First-principles data

| Compound | System | Theory | Remark | Permeation barrier (highest point on the lowest-barrier path through the glass, relative to the free gas) [eV] | Ea for diffusion (highest transition state on the easiest route through the glass vs. the most stable site) [eV] |
|---|---|---|---|---|---|
| a-Ta3N5 | one He atom, at one cell's bottleneck, in a ring of 4 Ta and 4 N atoms, centred 1.82 Å from the nearest atom of the undisturbed glass, closest contact He to N 2.04 Å | PBE0-D3(BJ) on r2SCAN+rVV10 geometries | not checked against measurements; a learned potential made the glass | 1.71 | 1.52 |